Simulation summary

Calculations on Mg8NiB31 (Cm) with DFT-LDA yield a theoretical electronic gap between occupied and empty levels of 0.000 eV.
With HSEsol, we obtain for a (110) film of MnNi2Al3 (about 8 Å thick, with Ga for the outermost Al) a magnetic moment per atom of 0.5 Bohr magnetons per atom.
Calculations on LaAu2In (P6_3/mmc) with r2SCAN meta-GGA yield a lattice parameter a of 4.850 angstrom, a unit-cell parameter c of 9.371 angstrom, a ρ_calc of 11.27 g/cm³, an average nearest-neighbor distance ⟨dNN⟩ of 2.988 angstrom and a minimum atomic pair distance r_min of 2.927 angstrom.
With DFT-LDA, we obtain for the (001) surface of CaZnO2 (Pnma) (16.0 Å film) an ionization potential (IP) of 6.3 eV.